First-principles data

r2SCAN+rVV10 gives Ba2OS in Pmn21 a phonon free energy Fph(50 K) of 27 meV per atom, a phonon free energy Fph(100 K) of 22 meV per atom, a phonon free energy Fph(200 K) of 0.0 meV per atom, a phonon free energy Fph(298 K) of -34 meV per atom, a phonon free energy Fph(600 K) of -179 meV per atom and a phonon free energy Fph(1000 K) of -432 meV per atom.
r2SCAN+U gives Ni(O2)F in C2221 a phonon free energy Fph(50 K) of 69 meV per atom, a phonon free energy Fph(100 K) of 67 meV per atom, a phonon free energy Fph(200 K) of 58 meV per atom, a phonon free energy Fph(298 K) of 42 meV per atom, a phonon free energy Fph(600 K) of -45 meV per atom and a phonon free energy Fph(1000 K) of -215 meV per atom.
r2SCAN meta-GGA gives GeO2 in Ama2 a phonon free energy Fph(50 K) of 79 meV per atom, a phonon free energy Fph(100 K) of 77 meV per atom, a phonon free energy Fph(200 K) of 67 meV per atom, a phonon free energy Fph(298 K) of 50 meV per atom, a phonon free energy Fph(600 K) of -34 meV per atom and a phonon free energy Fph(1000 K) of -199 meV per atom.
r2SCAN meta-GGA predicts that LaGaIrO6 in P-31c has a phonon free energy Fph(50 K) of 65 meV per atom, a phonon free energy Fph(100 K) of 63 meV per atom, a phonon free energy Fph(200 K) of 52 meV per atom, a phonon free energy Fph(298 K) of 34 meV per atom, a phonon free energy Fph(600 K) of -57 meV per atom and a phonon free energy Fph(1000 K) of -234 meV per atom.
r2SCAN+rVV10 gives AuSiF6 in P-1 a phonon free energy Fph(50 K) of 65 meV per atom, a phonon free energy Fph(100 K) of 62 meV per atom, a phonon free energy Fph(200 K) of 51 meV per atom, a phonon free energy Fph(298 K) of 32 meV per atom, a phonon free energy Fph(600 K) of -63 meV per atom and a phonon free energy Fph(1000 K) of -244 meV per atom.
r2SCAN+rVV10 gives Ag3(CO3)2 in P-1 a phonon free energy Fph(50 K) of 87 meV per atom, a phonon free energy Fph(100 K) of 84 meV per atom, a phonon free energy Fph(200 K) of 70 meV per atom, a phonon free energy Fph(298 K) of 48 meV per atom, a phonon free energy Fph(600 K) of -51 meV per atom and a phonon free energy Fph(1000 K) of -232 meV per atom.
r2SCAN meta-GGA gives EuH2 in Pnma a phonon free energy Fph(50 K) of 108 meV per atom, a phonon free energy Fph(100 K) of 105 meV per atom, a phonon free energy Fph(200 K) of 95 meV per atom, a phonon free energy Fph(298 K) of 79 meV per atom, a phonon free energy Fph(600 K) of 5 meV per atom and a phonon free energy Fph(1000 K) of -142 meV per atom.
r2SCAN+rVV10 gives Na3Mg2UTe6 in C2/m a phonon free energy Fph(50 K) of 20 meV per atom, a phonon free energy Fph(100 K) of 14 meV per atom, a phonon free energy Fph(200 K) of -14 meV per atom, a phonon free energy Fph(298 K) of -53 meV per atom, a phonon free energy Fph(600 K) of -216 meV per atom and a phonon free energy Fph(1000 K) of -493 meV per atom.
r2SCAN meta-GGA predicts that PrCd3P3 in P63/mmc has a phonon free energy Fph(50 K) of 29 meV per atom, a phonon free energy Fph(100 K) of 23 meV per atom, a phonon free energy Fph(200 K) of 0.0 meV per atom, a phonon free energy Fph(298 K) of -34 meV per atom, a phonon free energy Fph(600 K) of -181 meV per atom and a phonon free energy Fph(1000 K) of -435 meV per atom.
r2SCAN+rVV10 gives C2H10Li2N2O8S2 in C2/c a phonon free energy Fph(50 K) of 193 meV per atom, a phonon free energy Fph(100 K) of 192 meV per atom, a phonon free energy Fph(200 K) of 187 meV per atom, a phonon free energy Fph(298 K) of 177 meV per atom, a phonon free energy Fph(600 K) of 127 meV per atom and a phonon free energy Fph(1000 K) of 21 meV per atom.
r2SCAN+U predicts that BaFe4O7 in P63/m has a phonon free energy Fph(50 K) of 63 meV per atom, a phonon free energy Fph(100 K) of 61 meV per atom, a phonon free energy Fph(200 K) of 51 meV per atom, a phonon free energy Fph(298 K) of 34 meV per atom, a phonon free energy Fph(600 K) of -56 meV per atom and a phonon free energy Fph(1000 K) of -231 meV per atom.
r2SCAN meta-GGA gives NaZnPO4 in P21/c a phonon free energy Fph(50 K) of 81 meV per atom, a phonon free energy Fph(100 K) of 79 meV per atom, a phonon free energy Fph(200 K) of 69 meV per atom, a phonon free energy Fph(298 K) of 51 meV per atom, a phonon free energy Fph(600 K) of -34 meV per atom and a phonon free energy Fph(1000 K) of -201 meV per atom.
r2SCAN+rVV10 gives CuAlP2Se6 in R3 a phonon free energy Fph(50 K) of 36 meV per atom, a phonon free energy Fph(100 K) of 32 meV per atom, a phonon free energy Fph(200 K) of 12 meV per atom, a phonon free energy Fph(298 K) of -18 meV per atom, a phonon free energy Fph(600 K) of -150 meV per atom and a phonon free energy Fph(1000 K) of -385 meV per atom.
r2SCAN+rVV10 predicts that HgCd2Te3 in Cmc21 has a phonon free energy Fph(50 K) of 15 meV per atom, a phonon free energy Fph(100 K) of 5 meV per atom, a phonon free energy Fph(200 K) of -30 meV per atom, a phonon free energy Fph(298 K) of -76 meV per atom, a phonon free energy Fph(600 K) of -262 meV per atom and a phonon free energy Fph(1000 K) of -570 meV per atom.
r2SCAN+rVV10 gives C12H12CdCl2N2O2 in P-1 a phonon free energy Fph(50 K) of 202 meV per atom, a phonon free energy Fph(100 K) of 201 meV per atom, a phonon free energy Fph(200 K) of 195 meV per atom, a phonon free energy Fph(298 K) of 185 meV per atom, a phonon free energy Fph(600 K) of 136 meV per atom and a phonon free energy Fph(1000 K) of 34 meV per atom.
r2SCAN meta-GGA predicts that YPS4 in I41/acd has a phonon free energy Fph(50 K) of 47 meV per atom, a phonon free energy Fph(100 K) of 44 meV per atom, a phonon free energy Fph(200 K) of 29 meV per atom, a phonon free energy Fph(298 K) of 5 meV per atom, a phonon free energy Fph(600 K) of -108 meV per atom and a phonon free energy Fph(1000 K) of -315 meV per atom.